| Crystal | Space group | Case | Theory | Volume [Å³/atom] |
|---|---|---|---|---|
| ZrAl | P4/mmm, #123 | -0.8% uniaxial strain along [001] | vdW-DF-C09 | 18.9 |